DFT results

Task: estimate the GGA-PBEsol result for triclinic PtSn3P2 (P1) (-2.4% biaxial strain in the (001) plane).
Answer: near-Fermi-level density of states (DOS, window half-width ≈ 0.4 eV) 0.167 states/eV per atom, strain energy 11.93 meV/atom and half-trace of the in-plane stress tensor (compression negative) -3.613 GPa

Task: estimate the r²SCAN result for monoclinic HfZrTi2Si2Ge2 (Pm) (-3% biaxial strain in the (100) plane, other dimensions held).
Answer: near-Fermi-level density of states (DOS, window half-width ≈ 0.4 eV) 0.323 states/eV per atom, strain energy 35.83 meV/atom and half-trace of the in-plane stress tensor (compression negative) -12.12 GPa

Task: estimate the optB88-vdW result for cubic GaSb2 (Pa-3) (remark: doubtful).
Answer: near-Fermi-level density of states (DOS, window half-width ≈ 0.4 eV) 0.619 states/eV per atom

Q: What does revPBE give for SrY2CoO5 (Immm) (no spin) (remark: doubtful)?
A: The near-Fermi-level density of states (DOS, window half-width ≈ 0.4 eV) is 0.403 states/eV per atom.